Simulation summary

amorphous mixed oxide of indium, gallium and zinc in the atomic proportions 1:3:2, Ga atom (bonded to 4 O; 2.78 Å from the defect) at an O vacancy (charge +2; the missing O was bonded to 1 Ga and 2 Zn; nearest metals Zn at 2.4 Å, Zn at 2.6 Å, Ga at 2.8 Å, Ga at 3.4 Å and Ga at 3.4 Å) / LAK on r2SCAN geometries (remark: such values missed their lab check; a learned potential made the glass) / C_Q(⁷¹Ga) 32.5 MHz
amorphous In-Ga-Zn oxide (In:Ga:Zn = 3:2:1), Ga atom (bonded to 4 O; 3.38 Å from the defect) at interstitial H (charge +1; as a hydroxyl; nearest metals Ga at 2.4 Å, Ga at 2.7 Å, In at 2.8 Å, Ga at 3.1 Å and Ga at 3.4 Å) / HSE06 on r2SCAN geometries (remark: such values missed their lab check; a learned potential made the glass) / C_Q(⁷¹Ga) 15.2 MHz
a-GaZnO (Ga:Zn = 5:1), Ga atom (bonded to 4 O; 2.60 Å from the defect) at interstitial H (charge +1; as a hydroxyl; nearest metals Ga at 2.4 Å, Ga at 2.6 Å, Ga at 2.6 Å, Ga at 2.8 Å and Ga at 3.4 Å) / HSE06 on r2SCAN geometries (remark: such values missed their lab check; a learned potential made the glass; includes a lasting rearrangement of the glass) / C_Q(⁷¹Ga) 15.1 MHz
Ga₂O₃ in the amorphous phase, Ga atom (bonded to 4 O; 2.78 Å from the defect) at interstitial H (charge +1; as a hydroxyl; nearest metals Ga at 2.4 Å, Ga at 2.5 Å, Ga at 2.8 Å, Ga at 3.3 Å and Ga at 3.3 Å) / HSE06 on r2SCAN geometries (remark: such values missed their lab check; a learned potential made the glass; includes a lasting rearrangement of the glass) / C_Q(⁷¹Ga) 14.5 MHz